Simulation summary

According to r2SCAN+U, ScCoNiZnO5 [P3m1, No. 156] has a formation energy per atom of -1.96 eV/atom.